First-principles data

With hybrid DFT (HSE06), we obtain for a neutral As monovacancy (next to 3 Al and 1 Ga) in ordered Ga$_{0.25}$Al$_{0.75}$As$_{0.75}$Sb$_{0.25}$ in #156 (supercell of 32 atoms) (remark: doubtful) a net spin moment of the cell of 0.500 μB and a largest spin moment on one atom of 0.040 μB.
With DFT-PBEsol, we obtain for a H atom occupying an O lattice site (site 1 of 4) in Sr$_{3}$Sn$_{2}$O$_{7}$ in #63 (1 out of 28) (remark: doubtful: the moment doesn't fit the electron count, so bands are partly filled on this k-mesh) a net spin moment of the cell of 0.778 μB and a largest spin moment on one atom of 0.064 μB.
Calculations on a neutral Zn monovacancy (4-fold site) in ordered Mg$_{0.5}$Zn$_{1.5}$SiO$_{4}$ in #44 (supercell of 28 atoms) with DFT (r2SCAN) yield a net spin moment of the cell of 2 μB and a largest spin moment on one atom of 0.332 μB.
With DFT (r2SCAN), we obtain for a neutral Bi monovacancy in SrBi$_{2}$O$_{6}$ in #162 (supercell of 27 atoms) a net spin moment of the cell of 3.001 μB and a largest spin moment on one atom of 0.450 μB.